Calculated properties

Q: What does harmonic transition-state theory on r2SCAN+rVV10//rev-vdW-DF2 give for the surface reaction Al(CH$_3$)Cl_ads → AlCl_ads + CH$_3$_ads over Cu(111) (remark: the same calculation in rev-vdW-DF2 missed its lab check on barriers)?
A: The 200 °C forward rate constant, log10(k/s⁻¹) is 3.9, the 300 °C forward rate constant, log10(k/s⁻¹) is 5.3, the 400 °C forward rate constant, log10(k/s⁻¹) is 6.3 and the common logarithm of the rate constant of the back reaction in s⁻¹ per site, at 300 °C and unit coverages is 9.2.

Task: estimate the harmonic transition-state theory on optB88-vdW//rev-vdW-DF2 result for the reaction SiClCH3* → SiCH3* + Cl* on Co(0001) (remark: the same calculation in rev-vdW-DF2 missed its lab check on barriers).
Answer: 200 °C forward rate constant, log10(k/s⁻¹) 11.6, 300 °C forward rate constant, log10(k/s⁻¹) 11.7, 400 °C forward rate constant, log10(k/s⁻¹) 11.8 and common logarithm of the rate constant of the back reaction in s⁻¹ per site, at 300 °C and unit coverages 7.5

Q: What does harmonic transition-state theory on RPBE//rev-vdW-DF2 give for the splitting of surface-bound SiH$_2$Cl into surface-bound SiH$_2$ and one chlorine adatom on the molybdenum/silicon-terminated (110) face of tetragonal MoSi$_2$?
A: The 200 °C forward rate constant, log10(k/s⁻¹) is 10.6, the 300 °C forward rate constant, log10(k/s⁻¹) is 10.9, the 400 °C forward rate constant, log10(k/s⁻¹) is 11.1 and the common logarithm of the rate constant of the back reaction in s⁻¹ per site, at 300 °C and unit coverages is 7.4.

Q: What does harmonic transition-state theory on rev-vdW-DF2 give for splitting of adsorbed cyclo[CH(SiI$_2$)CHCHCHCH] into adsorbed Cp and adsorbed SiI$_2$ on the Ni/Si-terminated (111) facet of NiSi (remark: this method missed its lab check on barriers)?
A: The 200 °C forward rate constant, log10(k/s⁻¹) is 7.6, the 300 °C forward rate constant, log10(k/s⁻¹) is 8.7 and the 400 °C forward rate constant, log10(k/s⁻¹) is 9.5.

Task: estimate the harmonic transition-state theory on rev-vdW-DF2 result for the reaction Ru(cyclo[C(CH(CH3)2)CHCHC(CH2)CHCH])(chd)* → Ru(chd)* + cyclo[C(CH(CH3)2)CHCHC(CH2)CHCH]* on Ru(0001) (chd: 1,3-cyclohexadiene) (remark: this method missed its lab check on barriers).
Answer: 200 °C forward rate constant, log10(k/s⁻¹) 4.6, 300 °C forward rate constant, log10(k/s⁻¹) 6.0, 400 °C forward rate constant, log10(k/s⁻¹) 7.0 and common logarithm of the rate constant of the back reaction in s⁻¹ per site, at 300 °C and unit coverages 2.6

Q: What does harmonic transition-state theory on rev-vdW-DF2 give for the reaction CF2O* → CFO* + F* on Rh(211) (remark: this method missed its lab check on barriers)?
A: The 200 °C forward rate constant, log10(k/s⁻¹) is 10.8, the 300 °C forward rate constant, log10(k/s⁻¹) is 11.2, the 400 °C forward rate constant, log10(k/s⁻¹) is 11.5, the common logarithm of the rate constant of the back reaction in s⁻¹ per site, at 300 °C and unit coverages is 1.3 and the common logarithm of the reaction probability per molecule striking the surface from the gas at 300 °C is 0.0.

Q: What does harmonic transition-state theory on r2SCAN+rVV10//rev-vdW-DF2 give for the reaction CH2NH* → CH2N* + H* on Al/Co-terminated CoAl(110) (remark: the same calculation in rev-vdW-DF2 missed its lab check on barriers; the slab's lower magnetic state isn't used)?
A: The 200 °C forward rate constant, log10(k/s⁻¹) is 6.3, the 300 °C forward rate constant, log10(k/s⁻¹) is 7.6, the 400 °C forward rate constant, log10(k/s⁻¹) is 8.5, the common logarithm of the rate constant of the back reaction in s⁻¹ per site, at 300 °C and unit coverages is 1.5 and the common logarithm of the reaction probability per molecule striking the surface from the gas at 300 °C is 0.0.

Task: estimate the harmonic transition-state theory on RPBE//rev-vdW-DF2 result for the reaction Ni(CH2CHCH2)(Cp)* + H* → Ni(Cp)* + CH3CHCH2* on Al/Ni-terminated NiAl(110) (remark: the path may rise further; only an estimate, as no saddle converged).
Answer: log10(k$_f$/s⁻¹) at 200 °C, per site at unit coverages 0.8, log10(k$_f$/s⁻¹) at 300 °C, per site at unit coverages 2.7, log10(k$_f$/s⁻¹) at 400 °C, per site at unit coverages 4.0 and common logarithm of the rate constant of the back reaction in s⁻¹ per site, at 300 °C and unit coverages -5.4

Task: estimate the harmonic transition-state theory on RPBE//rev-vdW-DF2 result for the dissociation of adsorbed MoO(NH)Cl$_2$ into adsorbed MoONCl$_2$ and H on Mo/N-terminated β-Mo$_2$N(001).
Answer: 200 °C forward rate constant, log10(k/s⁻¹) 1.7, 300 °C forward rate constant, log10(k/s⁻¹) 3.7, 400 °C forward rate constant, log10(k/s⁻¹) 5.1 and common logarithm of the rate constant of the back reaction in s⁻¹ per site, at 300 °C and unit coverages 3.6

Q: What does harmonic transition-state theory on r2SCAN+rVV10//rev-vdW-DF2 give for the elementary step C$_2$H$_6$* → 2 CH$_3$* on HfSi(210) with Si termination (indexed with b < c < a) (remark: the same calculation in rev-vdW-DF2 missed its lab check on barriers)?
A: The 200 °C forward rate constant, log10(k/s⁻¹) is -15.5, the 300 °C forward rate constant, log10(k/s⁻¹) is -10.7, the 400 °C forward rate constant, log10(k/s⁻¹) is -7.3, the common logarithm of the rate constant of the back reaction in s⁻¹ per site, at 300 °C and unit coverages is -4.3 and the common logarithm of the reaction probability per molecule striking the surface from the gas at 300 °C is -21.6.

Q: What does harmonic transition-state theory on r2SCAN+rVV10//rev-vdW-DF2 give for the formation of Ir(CH$_2$CHCH$_2$)$_2$* and CH$_3$CHCH$_2$* from Ir(CH$_2$CHCH$_2$)$_3$* and H* on the Si-terminated (011) facet of IrSi (unit cell with b < a < c) (remark: the same calculation in rev-vdW-DF2 missed its lab check on barriers; DFT didn't follow the whole path)?
A: The log10(k$_f$/s⁻¹) at 200 °C, per site at unit coverages is 2.1, the log10(k$_f$/s⁻¹) at 300 °C, per site at unit coverages is 4.1, the log10(k$_f$/s⁻¹) at 400 °C, per site at unit coverages is 5.5 and the common logarithm of the rate constant of the back reaction in s⁻¹ per site, at 300 °C and unit coverages is -11.0.

Q: What does harmonic transition-state theory on rev-vdW-DF2 give for cleavage of fluorine from surface-bound SiFI, with SiI and F both staying adsorbed, on Mo$_3$Si(110) terminated by silicon (remark: this method missed its lab check on barriers; a lower path, on which other bonds change too, may exist; the barrier may be too low, as DFT didn't follow the whole path)?
A: The 200 °C forward rate constant, log10(k/s⁻¹) is 1.7, the 300 °C forward rate constant, log10(k/s⁻¹) is 3.6, the 400 °C forward rate constant, log10(k/s⁻¹) is 5.0 and the common logarithm of the rate constant of the back reaction in s⁻¹ per site, at 300 °C and unit coverages is 5.9.

Task: estimate the harmonic transition-state theory on RPBE//rev-vdW-DF2 result for the reaction Al(CH3CH(CH2)CH3)2* + RuCl4* → Al(CH3CH(CH2)CH3)2Cl* + RuCl3* on Al-terminated RuAl(100) (remark: the barrier may be too low, as DFT didn't follow the whole path).
Answer: log10(k$_f$/s⁻¹) at 200 °C, per site at unit coverages 6.2, log10(k$_f$/s⁻¹) at 300 °C, per site at unit coverages 7.3 and log10(k$_f$/s⁻¹) at 400 °C, per site at unit coverages 8.0

Q: What does harmonic transition-state theory on rev-vdW-DF2 give for the dissociation of adsorbed COH into adsorbed CO and adsorbed H on the Ru/Si-terminated (110) surface of CsCl-type RuSi (remark: this method missed its lab check on barriers)?
A: The 200 °C forward rate constant, log10(k/s⁻¹) is 6.8, the 300 °C forward rate constant, log10(k/s⁻¹) is 7.9, the 400 °C forward rate constant, log10(k/s⁻¹) is 8.7 and the common logarithm of the rate constant of the back reaction in s⁻¹ per site, at 300 °C and unit coverages is -4.9.

Task: estimate the harmonic transition-state theory on r2SCAN+rVV10//rev-vdW-DF2 result for cleavage of hydrogen from surface-bound Ti(C$_2$H$_5$)I$_3$, with Ti(C$_2$H$_4$)I$_3$ and H both staying adsorbed, on Al$_3$Ti(110) terminated by aluminum (remark: the same calculation in rev-vdW-DF2 missed its lab check on barriers; may include the slab's own magnetism; further bonds break past the saddle).
Answer: 200 °C forward rate constant, log10(k/s⁻¹) 4.9, 300 °C forward rate constant, log10(k/s⁻¹) 6.4, 400 °C forward rate constant, log10(k/s⁻¹) 7.4 and common logarithm of the rate constant of the back reaction in s⁻¹ per site, at 300 °C and unit coverages 9.2

Q: What does harmonic transition-state theory on RPBE//rev-vdW-DF2 give for the reaction SiH$_2$N(CH$_3$)$_2$(a) → SiHN(CH$_3$)$_2$(a) + H(a) on δ-Ni$_2$Si(100), Ni termination, b < a < c axis convention?
A: The 200 °C forward rate constant, log10(k/s⁻¹) is 11.6, the 300 °C forward rate constant, log10(k/s⁻¹) is 11.9, the 400 °C forward rate constant, log10(k/s⁻¹) is 12.2 and the common logarithm of the rate constant of the back reaction in s⁻¹ per site, at 300 °C and unit coverages is 13.0.

Task: estimate the harmonic transition-state theory on r2SCAN+rVV10//rev-vdW-DF2 result for cleavage of iodine from surface-bound AlH(CH$_3$)$_2$I, with AlH(CH$_3$)$_2$ and I both staying adsorbed, on Al$_3$Ta(110) terminated by aluminum (remark: the same calculation in rev-vdW-DF2 missed its lab check on barriers; the barrier may be too low, as DFT didn't follow the whole path).
Answer: 200 °C forward rate constant, log10(k/s⁻¹) 8.8, 300 °C forward rate constant, log10(k/s⁻¹) 9.4, 400 °C forward rate constant, log10(k/s⁻¹) 9.7 and common logarithm of the rate constant of the back reaction in s⁻¹ per site, at 300 °C and unit coverages 5.7

Q: What does harmonic transition-state theory on optB88-vdW//rev-vdW-DF2 give for the reaction HCHO* → CH2* + O* on Al-terminated θ-CuAl2(001) (remark: the same calculation in rev-vdW-DF2 missed its lab check on barriers)?
A: The 200 °C forward rate constant, log10(k/s⁻¹) is 8.0, the 300 °C forward rate constant, log10(k/s⁻¹) is 9.0, the 400 °C forward rate constant, log10(k/s⁻¹) is 9.7, the common logarithm of the rate constant of the back reaction in s⁻¹ per site, at 300 °C and unit coverages is -7.0 and the common logarithm of the reaction probability per molecule striking the surface from the gas at 300 °C is 0.0.

Q: What does harmonic transition-state theory on r2SCAN+rVV10//rev-vdW-DF2 give for the reaction CH3OH* + O* → CH3O* + OH* on Mo(110) (remark: the same calculation in rev-vdW-DF2 missed its lab check on barriers; a lower minimum lies just before the saddle)?
A: The log10(k$_f$/s⁻¹) at 200 °C, per site at unit coverages is 11.6, the log10(k$_f$/s⁻¹) at 300 °C, per site at unit coverages is 11.7 and the log10(k$_f$/s⁻¹) at 400 °C, per site at unit coverages is 11.7.

Q: What does harmonic transition-state theory on rev-vdW-DF2 give for the conversion of star-type C4* to CCC* by loss of C* on the (111) face of Ir (star-C4: three bare carbon atoms around a fourth) (remark: this method missed its lab check on barriers)?
A: The 200 °C forward rate constant, log10(k/s⁻¹) is 5.9, the 300 °C forward rate constant, log10(k/s⁻¹) is 7.2, the 400 °C forward rate constant, log10(k/s⁻¹) is 8.2 and the common logarithm of the rate constant of the back reaction in s⁻¹ per site, at 300 °C and unit coverages is 3.8.

Q: What does harmonic transition-state theory on r2SCAN+rVV10//rev-vdW-DF2 give for SiFI$_2$(a) → SiFI(a) + I(a) on the Si-terminated (112) face of the tetragonal polymorph of WSi$_2$ (remark: the same calculation in rev-vdW-DF2 missed its lab check on barriers; the surface itself rearranges)?
A: The 200 °C forward rate constant, log10(k/s⁻¹) is 12.3, the 300 °C forward rate constant, log10(k/s⁻¹) is 12.3, the 400 °C forward rate constant, log10(k/s⁻¹) is 12.3 and the common logarithm of the rate constant of the back reaction in s⁻¹ per site, at 300 °C and unit coverages is 8.7.

Q: What does harmonic transition-state theory on r2SCAN+rVV10//rev-vdW-DF2 give for the loss of one H atom from adsorbed CH$_3$C(CH)NCCH to the Co/Si-terminated CoSi(100) surface, leaving CH$_3$C(C)NCCH* and H* (remark: the same calculation in rev-vdW-DF2 missed its lab check on barriers; the slab's lower magnetic state isn't used)?
A: The 200 °C forward rate constant, log10(k/s⁻¹) is 1.3, the 300 °C forward rate constant, log10(k/s⁻¹) is 3.4, the 400 °C forward rate constant, log10(k/s⁻¹) is 4.9 and the common logarithm of the rate constant of the back reaction in s⁻¹ per site, at 300 °C and unit coverages is 6.9.

Q: What does harmonic transition-state theory on RPBE//rev-vdW-DF2 give for the reaction Al(Me-amd)* → Al* + Me-amd* on Ni(111) (Me-amd: N,N'-dimethylacetamidinate) (remark: DFT didn't follow the whole path)?
A: The 200 °C forward rate constant, log10(k/s⁻¹) is -9.1, the 300 °C forward rate constant, log10(k/s⁻¹) is -5.7, the 400 °C forward rate constant, log10(k/s⁻¹) is -3.3 and the common logarithm of the rate constant of the back reaction in s⁻¹ per site, at 300 °C and unit coverages is 11.5.

Q: What does harmonic transition-state theory on RPBE//rev-vdW-DF2 give for ring-opening of surface-bound cyclo[C(C)CCHCHCH] into CCHCHCHCC* on the aluminum/scandium-terminated (111) facet of Al$_3$Sc?
A: The 200 °C forward rate constant, log10(k/s⁻¹) is 8.7, the 300 °C forward rate constant, log10(k/s⁻¹) is 9.6, the 400 °C forward rate constant, log10(k/s⁻¹) is 10.3 and the log10 of the reverse rate coefficient in s⁻¹ at 300 °C is 11.0.